- W_Si point defect near the interface of SiO2 on Si3N4, 1.2 Å into the amorphous SiO2 from interface 2, at a site bonded to 1 N + 3 O: TASK (remark: one site in one model; a metastable level in HSE06; includes a wider rearrangement of the stack; not converged with the cell's size; the same calculation in HSE06 missed its lab check) ε(-1/-2) − E_VBM, a-Si3N4 3.05 eV
- hexagonal La2O3 [P-3m1], Hf on La's site next to Sr on La's site, charge +1, spin 1/2, about C1 symmetry, nucleus: O with 1 Hf at 2.01 Å and 3 La at 2.52 to 2.81 Å, part of the defect, 2.42 Å from the atom with the most spin: r2SCAN on HSE06 geometries (remark: a lower, rearranged state exists) ¹⁷O C_Q -3.90 MHz, spin density integrated over the atom's Voronoi cell 0.245 electrons
- 4H-silicon carbide, Ga(Si)-F(C) pair, 4H polytype, charge +1, spin 1/2, on the hexagonal site of Si and the quasi-cubic site of C, about C1 symmetry, nucleus: F with 2 Si at 1.87 to 1.88 Å, part of the defect, 2.57 Å from the atom with the most spin: HSE06 hybrid DFT (remark: this charge is never the stable one) spin density integrated over the atom's Voronoi cell 0.120 electrons, N_s↑ − N_s↓ in the atom's PAW sphere 0.016 electrons, PAW-sphere p spin population of the atom 0.020 electrons
- surface step Ir(CH2CHCH2)(CO)3* + O* → Ir(CO)3* + CH2CH(CH2)O* on the (100) face of iridium: rev-vdW-DF2 (remark: this method puts whole depositions too far uphill) reaction energy relative to isolated adsorbed species, without coadsorbate interactions -0.26 eV
- reaction Ru(dmpd)* → Ru* + dmpd* on Ru(10-15) precovered with 13.3 O per nm², 1.35 nm² cell, dmpd: 2,4-dimethylpentadienyl: rev-vdW-DF2 (remark: this method puts whole depositions too far uphill; the layer rearranges into a higher form than its reference, and a lower one may exist; the search may have missed a lower arrangement of the layer) reaction energy relative to isolated adsorbed species, without coadsorbate interactions 0.98 eV
- germanium vacancy (V_Ge) in the vicinity of the Ge(001)-Al2O3 interface, 0.6 Å into the Ge from interface 1, the upper (001) face of Ge against Al2O3, at a site bonded to 2 Ge + 2 O: TASK (remark: one site in one model; shallow levels aren't counted; the defect moves or rebonds away from this site; includes a wider rearrangement of the stack; the carrier is trapped on other atoms nearby; its rebonding leaves an atom further out short of a bond) q(E_F = E_VBM), Ge -1 e, equilibrium charge state at E_F = E_C in Ge -4 e
- α-aluminum oxide [R-3c], Ta(Al), charge +1, spin 1/2, about C1 symmetry, nucleus: Al with 6 O at 1.82 to 2.01 Å, 2.87 Å from the atom with the most spin: r2SCAN on HSE06 geometries (remark: the isotropic part lacks core polarization) a_iso(²⁷Al) 15.6 MHz, ²⁷Al anisotropic hyperfine constant b (A∥ = a + 2b) 0.58 MHz
- gallium phosphide, V(P)-Mg(Ga) pair, charge -3, spin 1/2, about Cs symmetry, nucleus: P with 4 Ga at 2.35 to 2.51 Å, 2.51 Å from the atom with the most spin, mean of 2 alike: HSE06 hybrid DFT (remark: the isotropic part lacks core polarization) isotropic component of the phosphorus-31 hyperfine tensor 252 MHz, b(³¹P) (A∥ = a + 2b) 22.2 MHz
- amorphous In-Ga oxide (In:Ga = 1:1), O atom (bonded to 4 In; 2.86 Å from the defect) at an O vacancy (charge 0; the missing O was bonded to 3 In and 1 Ga; nearest metals In at 1.7 Å, Ga at 1.8 Å, In at 2.2 Å, In at 2.6 Å and Ga at 3.0 Å): r2SCAN meta-GGA (remark: not checked against measurements; a learned potential made the glass; with the core hole its sign may differ) initial-state chemical shift of the O 1s binding energy from its mean in the defect-free film -0.32 eV, initial-state O 1s core-level shift (CLS) from the same atom's binding energy in the pristine structure 0.04 eV
- CF4 adsorbed on bare wurtzite ZnO(10-10), coverage 0.75 per nm², intact: rev-vdW-DF2//r2SCAN+rVV10 (remark: not checked against measurements) binding energy to the surface (negative if bound) -0.20 eV
- HBr/GaN(10-10) (9.1 molecules nm⁻² adsorbed on the clean surface), removal of one surface atom as NH3(g), 0.99 nm² cell: r2SCAN+rVV10 (remark: not checked against measurements; a rebuilt layer, which a real surface needn't reach; an upper bound) ΔE_rem (minimum over sites found, any ligands supplied by the surface) 0.51 eV
- monoclinic HfO2 [P21/c], Sr on Hf's site next to Ta on Hf's site, charge 0, spin 1/2, about C1 symmetry, nucleus: Hf with 7 O at 2.02 to 2.46 Å, 2.03 Å from the atom with the most spin: DD-PBE0 on HSE06 geometries spin density integrated over the atom's Voronoi cell -0.015 electrons
- cubic diamond (carbon), V(C)-Be(C) pair, in its lowest form at each charge: HSEsol V_rel (q = 0) 0.0 Å³, slope of the defect formation energy versus biaxial strain in the (001) plane (tensile positive) for charge state 0 -1 meV/%, rate of change of the formation energy with uniaxial-stress tensile strain along [110], q = 0, lowest value over orientations -88 meV/%, strain sensitivity of the defect formation energy under [110] uniaxial tensile stress, signed maximum over orientations (q = 0) 87 meV/%
- amorphous GaZnO_x (Ga/Zn = 1/5), Ga atom (bonded to 4 O at 1.81 to 1.89 Å), defect-free, quenched sample 6: HSE06 on r2SCAN geometries (remark: such values missed their lab check; a learned potential made the glass; the sign means little, as η is near 1) nuclear quadrupole coupling constant C_Q of ⁷¹Ga -12.5 MHz
- α-quartz silica [P3221], Sn(Si)-P(Si) pair, net spin 0 μB at charge +1 and 1 μB at charge 0: r2SCAN meta-GGA (remark: such energies were too low in their lab check) vertical luminescence energy for conduction-band electron capture, initial defect charge +1 1.07 eV, vertical defect-to-conduction-band transition energy, initial charge 0 4.71 eV, vertical photoluminescence energy for hole capture at charge 0 1.90 eV, vertical optical ionization energy, hole to the valence band, initial charge state +1 5.54 eV
- reaction Sc(N(CH3)2)3* → Sc(N(CH3)2)2* + N(CH3)2* on Al/Sc-terminated Al3Sc(111) precovered with 10.3 Sc per nm², 2.03 nm² cell: rev-vdW-DF2 (remark: this method missed its lab check on clean surfaces' barriers) energy barrier for the surface reaction from the adsorbed initial state 0.65 eV, energy of the activated complex relative to the reactant in the gas phase -3.89 eV, ΔΔE_TS (covered − clean, each vs. gas phase) -1.88 eV
- HF-induced splitting of In(OH)2(H2O)-AsH2 (InAs model cluster) at its In–As bond under aqueous conditions, no further explicit waters, etchant at 1 mol/L, a path on which the metal first binds the new group: LC-ωPBE-D3(BJ)/SMD//B3LYP-D4 (remark: this method missed its lab check; includes the metal's uptake of water; the metal may hold too few waters) ΔG(separated reactants → reactant complex) at 25 °C -28.5 kJ mol⁻¹, Gibbs free energy of TS1 relative to the separated reactants (2 H transfers) at 25 °C 48.0 kJ mol⁻¹, Gibbs energy of I1 relative to the free reactants, with the bond whole and no new non-water group on the metal, at 25 °C 5.0 kJ mol⁻¹, relative Gibbs energy of TS2 (In-F formation and H transfer, 25 °C, separated reactants = 0) 31.0 kJ mol⁻¹, Gibbs free energy of the second intermediate (bond intact, new non-water ligand on the metal) relative to the separated reactants at 25 °C -7.7 kJ mol⁻¹, G(product complex) − G(separated reactants) at 25 °C 12.4 kJ mol⁻¹
- gas-phase oxidative addition Ru(Me-amd)2(CO) + SiH2Cl2 → Ru(Me-amd)2(SiH2Cl)Cl(CO), Me-amd: N,N'-dimethylacetamidinate: transition-state theory with Eckart tunneling on PBE0-D3(BJ)//ωB97X-D3(BJ) (remark: the same calculation in ωB97M-V missed its lab check on rates; overstated, as the saddle lies below the reactants; may be far slower at low pressure; the pair may be trapped as a complex) log10 rate constant (cm3 molecule-1 s-1, 100 °C, high-P limit) -15.6, log10 rate constant (cm3 molecule-1 s-1, 200 °C, high-P limit) -15.7, log10 rate constant (cm3 molecule-1 s-1, 300 °C, high-P limit) -15.8, log10 rate constant (cm3 molecule-1 s-1, 400 °C, high-P limit) -15.8
- amorphous GaZnO_x (Ga/Zn = 1/2), O atom (neighbours Ga at 1.78 Å (which has 3 O), Zn at 1.94 Å (4 O), Zn at 2.05 Å (4 O); 2.56 Å from the defect) at an O vacancy (charge +2; the missing O was bonded to 1 Ga and 2 Zn; nearest metals Zn at 2.1 Å, Zn at 2.1 Å, Ga at 2.5 Å, Zn at 2.9 Å and Zn at 3.3 Å), 1 eV broadening, energy scale calibrated to ZnO's measured peak: LAK with a full core hole on r2SCAN geometries (remark: not checked against measurements; a learned potential made the glass; includes a lasting rearrangement of the glass) oxygen K-edge photoabsorption cross section at peak 1 of 3 1.02 Mb, O K-edge XAS intensity at the top of peak 2 of 3 (as a cross section) 0.87 Mb, O K-edge absorption cross section at the 3rd of 3 peaks 0.62 Mb
- ditantalum nitride [P-3m1], free-standing (0001) nanofilm (thickness 0.49 nm), 3 atomic layers, both faces Ta-terminated and cut 1.26 Å above the next N layer: r2SCAN meta-GGA relaxed interlayer distance between layers 1 and 2 from the top 1.177 Å, relaxed interlayer distance between layers 2 and 3 from the top 1.177 Å
- β-gallium(III) oxide, Se(O), on the O site with 3 Ga neighbours at a mean 1.91 Å, net spin 1 μB at charge +1 and 0 μB at charge 0: HISS (remark: one charge is never the lowest (negative U)) ΔQ (+1/0) 3.26 amu^½ Å, peak atomic displacement for the +1/0 charge-state pair 0.24 Å
- MgZn3Se4 [P-43m], Pd(Zn), an ordered alloy, in the growth that favours it most, with chemical potentials relative to the elements of -0.17 eV for Pd and -1.09 eV for Zn: r2SCAN with HSE06 band edges (remark: not converged with the cell's size; not checked against measurements) energy of formation for net charge +2 with the electron chemical potential at the VBM 1.29 eV
- (01-12) InF3 surface, ligand transfer F* + Zn(CH3)2 → CH3* + ZnF(CH3), which hands CH3 to a top In atom (originally bonded to 6 F), 1.17 nm² cell: ωB97M-V//r2SCAN+rVV10 (remark: not checked against measurements) E_ads of the reactant prior to reaction (more negative = stronger binding) -0.36 eV, ΔE_rxn (separated reactants → adsorbed products, before desorption) -1.31 eV, reaction energy with the surface in its lowest-energy configuration found, separated reactants to separated products 0.49 eV
- cubic yttria, N(O)-N(O) pair, charge +3, spin 1/2, about C1 symmetry, nucleus: Y with 5 O at 2.15 to 2.31 Å and 1 N at 2.62 Å, 3.35 Å from the atom with the most spin: r2SCAN on HSE06 geometries spin density integrated over the atom's Voronoi cell 0.014 electrons
- the transition state of the gas-phase protolysis Ti(NH2)Cl3 + NH3 → Ti(NH2)2Cl2 + HCl, singlet path: ωB97X-D3(BJ) Ti-Cl distance (breaking bond) 3.29 Å, Mayer bond index of the breaking Ti···Cl bond 0.19, H-N distance (breaking bond) 1.38 Å, Mayer bond index of the breaking H···N bond 0.32, Ti···N separation in the nascent bond 1.97 Å, Mayer bond order of the forming Ti-N bond 0.88
- Si(100)-(2×1), with one NH2 and one H on each dimer, and every NH2 on the same side of the row, Ta atom (bonded to 5 Cl, and to N of the surface) of intact adsorbed TaCl5, coverage 0.85 per nm²: PBEsol ΔSCF on r2SCAN+rVV10 geometries (remark: not checked against measurements; less sure, as electrons probably drifted into a level that the hole pulls down; less sure for a transition metal in a compound) shift in Ta 4f7/2 core ionisation energy relative to tantalum attached to 5 Cl in TaCl5 gas -3.31 eV
- As replacing Si at the NiSi2(111)/α-quartz SiO2(0001) coincidence interface (Si-terminated NiSi2, O-terminated SiO2), one solute atom per 0.88 nm², matched at 7:4 surface cells, rotated by 19.1°, SiO2 strained by 2.4% and 2.4%: DFT (PBEsol) (remark: the same calculation in r2SCAN missed its lab check; an idealized interface, with no sites tried inside the SiO2; the partner has distorted; the conductor would break within itself first; the bare oxygen-rich face may have a lower form) Rice-Wang ΔW_sep per solute, solute retained on the cleaved NiSi2 surface (< 0 embrittling) -0.68 eV
- gas-phase dissociative ionization e⁻ + Ta(NMe2)3 → Ta(NMe2)2 + NMe2⁺ (rearranged) + 2 e⁻: r2SCAN-D4//ωB97X-D3(BJ) (remark: not checked against measurements) 0 K thermochemical threshold energy 9.65 eV
- amorphous In-Ga oxide (In:Ga = 2:1), Ga atom (with a share of the trapped electrons; neighbours O at 1.89, 1.91, 2.08 and 2.08 Å; nearest metal In at 2.66 Å; 1.85 Å from the defect) at an O vacancy (charge 0; the missing O was bonded to 1 In and 2 Ga; nearest metals In at 1.8 Å, Ga at 1.8 Å, Ga at 2.7 Å, Ga at 3.0 Å and In at 3.6 Å): LAK ΔSCF on r2SCAN geometries (remark: not checked against measurements; a learned potential made the glass; the structure isn't a minimum in HSE06; it may ionize in a larger cell) ΔBE(Ga 2p) relative to the Ga mean in the defect-free film -0.65 eV
- amorphous In-Ga-Zn oxide (In:Ga:Zn = 2:1:1), mean spectrum of 64 random O atoms, defect-free, 1 eV broadening, energy scale calibrated to ZnO's measured peak: r2SCAN with a full core hole (remark: not checked against measurements; a learned potential made the glass) oxygen K-edge photoabsorption cross section at peak 1 of 2 0.92 Mb, O K-edge XAS intensity at the top of peak 2 of 2 (as a cross section) 0.76 Mb
- VAl3 [I4/mmm], D022 structure, in shear on (010) along [100], other stresses relaxed: r2SCAN meta-GGA volume strain ε_V under 21% applied shear strain 4.9 %, volume strain ε_V under 24.5% applied shear strain 6.3 %, volume strain ε_V under 28% applied shear strain 8.0 %, volume strain ε_V under 31.5% applied shear strain 9.6 %
- reaction in which H2O2 in water oxidizes the indium–arsenic bond of the InAs model cluster In(OH)2(H2O)-AsH2, no further explicit waters, etchant at 1 mol/L, multistep oxidation: ωB97M-V/C-PCM//B3LYP-D4 (remark: this method missed its lab check; includes the metal's uptake of water; the metal may hold too few waters) ΔG(separated reactants → reactant complex) at 25 °C -0.3 kJ mol⁻¹, Gibbs free energy of Int-1 referenced to reactants at infinite separation, bond whole, oxidant cleaved, no new group besides water on the metal, T = 25 °C -199.7 kJ mol⁻¹, Gibbs energy of intermediate II relative to the separated reactants, post-oxidant-cleavage, bond intact, no new non-water group on the metal, 25 °C -226.0 kJ mol⁻¹, free-energy change at 25 °C on going from the isolated reactants to the third transition state (formation of the In-O bond) -218.3 kJ mol⁻¹, Gibbs energy of the third intermediate relative to the separated reactants (with the bond whole and a new group other than water on the metal after the oxidant has split, 25 °C) -239.5 kJ/mol, Gibbs free energy change at 25 °C on going from the separated reactants to transition state 4 (breaking of the In-As bond) -221.6 kJ mol⁻¹